Simulation summary

ScBN2 in P3m1 by PET-OMAD-S (machine-learned potential) -> E_form -0.84 eV atom⁻¹
MgLi2SiO4 in P-3m1 by DFT (PBE) -> E_form -1.66 eV atom⁻¹
InAl5P2As4 in Pmm2 by DFT (PBEsol) -> E_form -0.42 eV atom⁻¹
TiPtSSe3 in P3m1 by PBE+D3(BJ) -> E_form -0.78 eV atom⁻¹
Cd3SSe2 in Immm by PET-OMat-S (machine-learned potential) -> E_form -0.49 eV atom⁻¹
Cs2Mn2ZnO4 in C2/c by PBE+U -> E_form -1.73 eV atom⁻¹
WMoO6 in P4/mmm by DFT (PBE) -> E_form -1.99 eV atom⁻¹
InAlN2 in P3m1 by PET-OMAD-S (machine-learned potential) -> E_form -0.64 eV atom⁻¹
SnSi2Ge3 in Cc by DFT (PBE) -> E_form 0.05 eV atom⁻¹
ordered Si1.5Ge3.5C in Cm by DFT (PBEsol) -> E_form 0.39 eV atom⁻¹
KAu5 in P6/mmm by MACE-MPA-0 (machine-learned potential) -> E_form -0.22 eV atom⁻¹
ErCoGe3 in Cmmm by DFT (PBE) -> E_form -0.51 eV atom⁻¹